rev-vdW-DF2 run on CH₂CCH₂ on Hf/N-terminated HfN(100) finished: shortest bond from adsorbate C to surface Hf = 2.34 Å, longest C-H bond length within the adsorbate = 1.11 Å, C-C bond length within the adsorbate = 1.43 Å